Computed values

Within r²SCAN, bcc Mo bicrystal containing interstitial N at an asymmetric Σ75 boundary, (3 -4 0)∥(2 -11 10), misoriented by 52.2° (site at rank 18 of 147 in descending stability according to a machine-learned interatomic potential, solute atoms per area 0.67 nm⁻²) (remark: not checked against measurements) is found to have a segregation energy from its most stable site in bulk Mo (negative if bound) of -1.53 eV.